DFT results

With PBE0-D3(BJ), we obtain for gaseous AuMe(PEt3) a d_Au-C (central atom-ligand bond) of 2.057 Å, a d_Au-P (central atom-ligand bond) of 2.291 Å, an IAO partial charge of the central Au atom of 0.22 e and a q$_{Bader}$(Au), central atom of -0.06 e.